Calculated properties

[PET-MAD-S 1.6 (machine-learned potential)] monoclinic cadmium zinc selenide (Cd₅Zn₃Se₈) (space group Cm, #8), neutral cadmium-on-zinc antisite defect (Cd_{Zn}) (site 1 of 3), 32-atom supercell, elemental reference states: formation energy E_f = 0.1 eV
[rev-vdW-DF2] tetragonal gold copper indium sulfide (AuCu₂InS₄) (space group I-42m, #121), neutral gold vacancy (V_{Au}), 32-atom supercell, elemental reference states (remark: doubtful: it includes the strain energy of another functional's geometry): formation energy E_f = 0.7 eV
[PBEsol] tetragonal Hf-Ti-Al compound HfTiAl₂ (space group P4/mmm, #123), neutral hydrogen interstitial defect (Hᵢ), 32-atom supercell, elemental reference states: formation energy E_f = -0.2 eV
[OFR2] tetragonal Zr-Ta-Ir compound ZrTa₂Ir₉ (space group P4/mmm, #123), neutral iridium-on-tantalum antisite defect (Ir_{Ta}), 24-atom supercell, elemental reference states (remark: doubtful: it includes the strain energy of another functional's geometry): formation energy E_f = 3.7 eV
[r²SCAN+rVV10] hexagonal Mg-Cr-Ga compound Mg₁₄CrGa (space group P-6m2, #187), neutral magnesium vacancy (V_{Mg}) (next to 2 Ga and 10 Mg), 32-atom supercell, elemental reference states (remark: doubtful: it includes the strain energy of another functional's geometry): formation energy E_f = 1.0 eV
[r²SCAN+rVV10] tetragonal calcium bismuth oxide (CaBi₂O₆) (space group P4₂/mnm, #136), neutral bismuth vacancy (V_{Bi}), 36-atom supercell, elemental reference states (remark: doubtful: it includes the strain energy of another functional's geometry): formation energy E_f = 10.7 eV
[PBEsol] tetragonal Ir-Cu-Al compound IrCuAl₆ (space group P4/mmm, #123), neutral iridium vacancy (V_{Ir}), 32-atom supercell, elemental reference states: formation energy E_f = 2.1 eV
[HSE06] tetragonal Ca-La-In compound CaLa₂In (space group P4/mmm, #123), neutral lanthanum-on-indium antisite defect (La_{In}), 32-atom supercell, elemental reference states (remark: doubtful: it includes the strain energy of another functional's geometry): formation energy E_f = 2.6 eV
[PBEsol] HgZn4STe4 (space group Cm), neutral Zn interstitial, 30-atom cell, from the pure elements: formation energy E_f = 1.4 eV
[LDA] Ni4GeSi (space group P4mm), neutral Ni vacancy (5-fold site), 24-atom cell, from the pure elements (remark: doubtful: it includes the strain energy of another functional's geometry): formation energy E_f = 1.1 eV
[PBEsol] orthorhombic niobium tungsten titanium oxide (NbWTi₂O₈) (space group Cmm2, #35), neutral hydrogen interstitial defect (Hᵢ), 24-atom supercell, elemental reference states: formation energy E_f = 0.5 eV
[r²SCAN+SOC] tetragonal Nb-Cu compound Nb₃Cu (space group P4/nmm, #129), neutral copper vacancy (V_{Cu}), 32-atom cell, Cu-rich growth conditions (remark: doubtful: it includes the strain energy of another functional's geometry): formation energy E_f = 1.5 eV